PBEsol (partly with r²SCAN force constants) + T-matrix and Boltzmann transport run on zinc-blende AlAs (No. 216), Sb_As center, uncharged (remark: the same calculation in r2SCAN missed its lab check) finished: lattice thermal conductivity at 300 K (1e17 defects/cm³) = 70.5 W/(m K), lattice thermal conductivity at 300 K (1e18 defects/cm³) = 69.8 W/(m K), lattice thermal conductivity at 300 K (1e19 defects/cm³) = 64.3 W/(m K), lattice thermal conductivity at 300 K (1e20 defects/cm³) = 42.3 W/(m K), lattice thermal conductivity at 300 K (1e21 defects/cm³) = 18.2 W/(m K)
RPBE//rev-vdW-DF2 run on Ni2Si (Pnma), (111) surface, outer planes as cut: Ni2/Si/Si/Ni at depths of 0.0/0.2/0.4/1.0 Å, axes: 5.0 × 3.7 × 7.0 Å (remark: not checked against measurements) finished: work function = 4.49 eV [experiment: Ni2Si (Pnma): work function = 4.94 eV]
PBE0-D3(BJ)//ωB97X-D3(BJ) run on gas-phase dissociative ionization e⁻ + Me-amd → CH3NC(CH3)N + CH3⁺ + 2 e⁻, parent molecule: the neutral radical of the N,N'-dimethylacetamidinato ligand (remark: not checked against measurements) finished: thermochemical threshold energy at 0 K = 13.13 eV
HSE06 on r²SCAN geometries run on low-density a-InGaZnO4 (ρ = 5.24 g/cm³), Ga atom (bonded to 4 O at 1.83 to 1.85 Å), defect-free, melt-quenched sample 6 (remark: such values missed their lab check; a learned potential made the glass) finished: quadrupole coupling C_Q of ⁷¹Ga = -14.9 MHz
transition-state theory on optB88-vdW//r²SCAN+rVV10 (no better than guessing on published processes) run on bare Ru(0001) versus methylated amorphous SiO2 (a model of SiOCH), with 2.8 Si-CH3 and 1.4 OH per nm², initial uptake of bis(ethylcyclopentadienyl)ruthenium after the inhibitor methoxytrimethylsilane (100 Pa; a layer with a one-molecule gap in each cell wherever it stays), precursor at 10 Pa (remark: r2SCAN+rVV10 missed its lab check on sticking probabilities; first steps on ideal surfaces, not a film's selectivity; one patch of a glass that a learned potential made; the slab may have a lower form; this approach missed its lab check on selectivity; uptake on Ru(0001) is rough; uptake on SiOCH may be too high) finished: log10 of the uptake rate on Ru(0001) over that on SiOCH (250 °C) = 11.3, log10 of the uptake rate on Ru(0001) over that on SiOCH (350 °C) = 8.6
r²SCAN on r²SCAN+rVV10 geometries run on a-Al2O3 with OH coverage of 7.2 nm⁻², In atom (bonded to 3 C, and to O of the surface) of intact adsorbed InMe3, areal coverage of 0.90 per square nanometer (remark: one small patch, and a learned potential made the glass; the surface is metastable, as it has a lower form; at best metastable, as a reacted form is lower; a bond of the surface opens) finished: Bader charge of In (ground state) = 1.30 e, Bader charge of In (with the core hole, counting its charge) = 1.67 e, adsorbate's gain of Bader electrons with the core hole (which overstates the charge transfer) = 0.12
r²SCAN-D4//ωB97X-D3(BJ) run on gas-phase dissociative ionization e⁻ + InCl(NMe2)2 → InCl(NMe2)⁺ (as loosely held pieces) + NMe2 + 2 e⁻ (remark: not checked against measurements) finished: thermochemical threshold energy at 0 K = 7.43 eV
harmonic transition-state theory on r²SCAN+rVV10//rev-vdW-DF2 run on decomposition of adsorbed SiCl2CH3 to adsorbed CH3 and adsorbed SiCl2 on Ni/Si-terminated NiSi(111) (remark: the same calculation in rev-vdW-DF2 missed its lab check on barriers) finished: log10 of the forward rate constant in s⁻¹ (200 °C) = 3.1, log10 of the forward rate constant in s⁻¹ (300 °C) = 4.8, log10 of the forward rate constant in s⁻¹ (400 °C) = 5.9, log10 of the backward rate constant in s⁻¹ (300 °C, per site at unit coverages) = -0.1
HISS run on O vacancy in the vicinity of the a-Al2O3/a-ZrO2 interface, site with 1 Al and 3 Zr neighbors in amorphous ZrO2, 0.6 Å away from interface 2 (remark: one site in one model; a nearby site is lower; a lower state of another sort isn't counted; a lower structure may be missing; the same calculation in HSE06 missed its lab check) finished: transition level above valence band of amorphous ZrO2 (+2/0) = 4.14 eV
LDA run on a 4-layer stack of InSe in AbbA BccB CaaC AbbA stacking, sites lettered from the bottom, anions in capitals, in an applied vertical field D/ε0, positive upward, atoms held fixed, steps are vacuum above minus below, without the applied field's own drop (remark: not checked against measurements) finished: electrostatic potential step at -2 V/nm = -5902.9 mV, electrostatic potential step at -1 V/nm = -2964.7 mV, electrostatic potential step at -0.4 V/nm = -1206.9 mV, electrostatic potential step at 0 V/nm = -33.9 mV, electrostatic potential step at 0.4 V/nm = 1139.0 mV, electrostatic potential step at 1 V/nm = 2898.5 mV
CCSD(T)//ωB97X-D3(BJ) run on the gas-phase dissociation MoHF5 → MoF5 + H (remark: not checked against measurements; some of this molecule's thresholds have a large triples correction) finished: bond dissociation energy at 0 K = 1.17 eV
transition-state theory on PBEsol with r²SCAN+rVV10's prefactor run on a single Ir adatom on Ir(111) (remark: the same calculation in r2SCAN+rVV10 missed its lab check on barriers) finished: rate per path of hopping in the easiest direction (25 °C) = 430000 s⁻¹, rate per path of hopping in the easiest direction (100 °C) = 9.8e+06 s⁻¹, rate per path of hopping in the easiest direction (250 °C) = 3.4e+08 s⁻¹, rate per path of hopping in the easiest direction (400 °C) = 2.5e+09 s⁻¹
ωB97X-D3(BJ) run on gaseous Si(CH2SiMe3)F3⁺, doublet, cation of: trifluoro(trimethylsilylmethyl)silane finished: Hirshfeld charge on the central Si atom = 0.62 e, Hirshfeld charge on the trimethylsilylmethyl ligand = 0.88 e, least positive Hirshfeld charge on one F atom = -0.17 e, most positive Hirshfeld charge on one F atom = -0.16 e, Hirshfeld spin population on the central Si atom = 0.00, Hirshfeld spin population on the trimethylsilylmethyl ligand = 1
transition-state theory on ωB97M-V//PBE0-D3(BJ) run on gas-phase reaction TiCp2Me2 + HF → TiCp2MeF + CH4 (remark: not checked against measurements; the barrier from the reactants' complex may be much higher) finished: log10 of the rate per molecule in s⁻¹ under 100 Pa of the co-reactant (200 °C) = -1.3, log10 of the rate per molecule in s⁻¹ under 100 Pa of the co-reactant (300 °C) = -0.6, log10 of the rate per molecule in s⁻¹ under 100 Pa of the co-reactant (400 °C) = -0.1
ωB97M-V//ωB97X-D3(BJ) run on gas-phase dissociative ionization e⁻ + CH3CF=CH2 → CH2=CF + CH3⁺ + 2 e⁻, parent molecule: 2-fluoropropene finished: thermochemical threshold energy at 0 K = 14.33 eV
scalar-relativistic r²SCAN run on N–Pt pair (neutral atoms, isolated), lowest electronic state found, interaction energy divided by the bare nuclear Coulomb repulsion (remark: not checked against measurements) finished: screening function (0.5 Å apart) = 0.0529, screening function (0.6 Å apart) = 0.0349, screening function (0.7 Å apart) = 0.0225
PBE0-D3(BJ) run on gaseous Sr(hfac)2, hfac: hexafluoroacetylacetonato finished: Sr-O distance (centre to ligand) = 2.392 Å, intrinsic atomic orbital charge on the central Sr = 1.85 e, Bader charge on the central Sr = 1.73 e
r²SCAN-D4/SMD//B3LYP-D4 run on reaction of NH2O⁻(aq) with the low-k SiOCH model cluster Si(OSiH3)3-CH3 that cleaves the Si–C bond, 3 added explicit waters, c(etchant) = 1 mol/L, along the associative path (remark: this method missed its lab check; B3LYP-D4 and ωB97M-V disagree, so the saddle may be misplaced) finished: Gibbs energy barrier at 25 °C (largest rise from the reactants or any minimum reached first) = 114.0 kJ/mol, log10 of the Eyring rate per bond in s⁻¹ (25 °C, 1 mol/L of etchant) = -7.2
RPBE run on TiB (Pnma) (remark: not checked against measurements) finished: product ρλ of resistivity and mean free path (constant mean free path, along a) = 18.1 ×10⁻¹⁶ Ω m², product ρλ of resistivity and mean free path (constant mean free path, along b) = 6.12 ×10⁻¹⁶ Ω m², product ρλ of resistivity and mean free path (constant mean free path, along c) = 15.8 ×10⁻¹⁶ Ω m², product ρλ of resistivity and mean free path (constant mean free path, averaged over directions) = 10.6 ×10⁻¹⁶ Ω m²
PBEsol run on Rh (Fm-3m), In on Rh's site (remark: this method missed its lab check) finished: relaxation volume = 5.2 Å³, slope of the formation energy with tensile biaxial strain in the (111) plane = -143 meV/%, slope of the formation energy with tensile strain under uniaxial stress along [100] = -38 meV/%
PBEsol run on Pca2_1 Hf0.5Zr0.5O2:(Ga,Sc) with 3.12% Ga and 3.12% Sc on the cation sublattice and 1.56% charge-compensating V_O on the O sublattice, zero stress, one Hf15Zr15GaScO63 special quasirandom structure (SQS) (remark: not checked against measurements) finished: lattice constant a = 5.231 Å, lattice constant b = 5.028 Å, lattice constant c = 5.059 Å
rev-vdW-DF2 on r²SCAN+rVV10 geometries run on a-SiCN:H with 39 at.% H (modeled as Si36N22C28H54), one Ne atom (remark: not checked against measurements; the glass is a bond-switching model) finished: solution energy at the lowest site (from the free gas, negative if bound, median over 5 cells) = -0.09 eV
RPBE ΔSCF on r²SCAN+rVV10 geometries run on TiN(111) with a complete O monolayer at the would-be N positions and 1/3 ML of H bound to O, N atom (in N2, which has no bond to the surface; bonded to N; accepting an H bond from O; one of 2 alike) of reacted N2O (split into N2 (with no bond to the surface) and O (on Ti)), areal coverage of 1.08 per square nanometer (remark: its lab check passed, but had no case like this; an idealized termination; other products may be lower; a charge-transfer final state, so the main line may lie higher) finished: core-level N 1s binding energy (from the Fermi level, calibrated to one measured line) = 400.47 eV, core-level N 1s binding-energy shift (relative to the substrate's own line) = 3.25 eV
r²SCAN on HSE06 geometries run on diamond cubic Si, (Sb_Si + C_Si) complex, charge 0, spin 1/2, about C3v symmetry, nucleus: Si with 4 Si at 2.36 Å, 8.08 Å from the atom with the most spin, mean of 3 alike finished: net spin on the atom (in its Voronoi cell) = 0.015 electrons
r²SCAN+rVV10 run on wurtzite-type GaN with lithium substituted on 2.08% and titanium on 4.17% of the cation sites, zero external stress, random alloy modelled by one Ga45Ti2LiN48 SQS, no domain walls finished: clamped-ion piezoelectric constant e33 = -0.89 C/m², internal-strain part of the piezoelectric constant e33 = 1.73 C/m², clamped-ion elastic constant C33 = 451 GPa
DD-PBE0 run on interstitial H in amorphous In-Ga-Zn oxide (In:Ga:Zn = 1:3:2), 168-atom sample no. 7, Fermi level at the conduction band minimum, against ½H2 (remark: a learned potential made the glass; not checked against measurements) finished: formation energy at the most stable site (charge +1) = 0.00 eV, formation energy at the most stable site (charge -1, counting only the hydride at -1) = -0.22 eV, formation energy at the most stable site (charge -1, as a hydroxyl beside two trapped electrons) = -0.62 eV
rev-vdW-DF2 run on MoOI2(ads) → MoI2(ads) + O(ads) on hexagonal MoSi2(10-11) (Si termination) finished: Mo-O distance in the transition state (breaking bond) = 2.21 Å, magnitude of the transition state's imaginary frequency (rigid slab) = 62 cm-1, net Bader charge on the adsorbate in the transition state = -1.41 e, zero-point correction to the forward barrier = -0.02 eV
LAK on r²SCAN geometries run on amorphous indium gallium zinc oxide with an atomic ratio of In:Ga:Zn = 4:2:3, O atom (bonded to 1 Ga and 1 Zn; to 1 Ga and 2 Zn without the defect; 3.37 Å from the defect) at an O vacancy (charge 0; the missing O was bonded to 2 In and 2 Zn; nearest metals In at 2.1 Å, Zn at 2.1 Å, Zn at 2.6 Å, In at 3.2 Å and In at 3.5 Å) (remark: such values missed their lab check; a learned potential made the glass; it may ionize in a larger cell; includes a lasting rearrangement of the glass) finished: quadrupole coupling C_Q of ¹⁷O = -3.95 MHz
r²SCAN on HSE06 geometries run on wurtzite GaN (No. 186), (V_N + Mg_Ga) complex, charge +1, spin 1/2, about Cs symmetry, nucleus: Ga with 4 N at 1.93 to 2.00 Å, 6.25 Å from the atom with the most spin (remark: this charge is never the stable one; rough, as it's sensitive to the k-mesh; the isotropic part lacks core polarization; in a test radical the isotropic part was over 25% off the all-electron value) finished: isotropic ⁶⁹Ga hyperfine coupling a = 28.0 MHz, axial ⁶⁹Ga hyperfine coupling b (A∥ = a + 2b) = 1.52 MHz
LC-ωPBE-D3(BJ)/SMD//B3LYP-D4 run on silicon–hydrogen bond cleavage in SiHF2-H by HF under aqueous conditions, 3 added explicit waters, c(etchant) = 1 mol/L, along the associative path (remark: this method missed its lab check; the change with temperature is unreliable) finished: log10 of the Eyring rate per bond in s⁻¹ (80 °C, 1 mol/L of etchant) = 2.9
r²SCAN run on amorphous indium gallium zinc oxide with an atomic ratio of In:Ga:Zn = 10:1:1, O atom (bonded to 3 In; 3.59 Å from the defect) at an O vacancy (charge 0; the missing O was bonded to 3 In; nearest metals In at 1.3 Å, In at 1.9 Å, In at 2.5 Å, In at 3.6 Å and In at 3.6 Å) (remark: such values missed their lab check; a learned potential made the glass; includes a lasting rearrangement of the glass) finished: quadrupole coupling C_Q of ¹⁷O = 4.76 MHz, field-gradient asymmetry η = 0.70
r²SCAN+rVV10 run on the 180° domain wall on (31-40) in wurtzite GaP, an IDB* with a kink every 3½ cells, whose step moves those kinks (remark: not checked against measurements) finished: wall energy = 299.3 mJ/m², barrier for the whole wall to move one step = 143.9 mJ/m², field that removes the barrier for the whole wall to move at 0 K = 33 MV/cm, change in polarization across the wall = 189.3 μC/cm²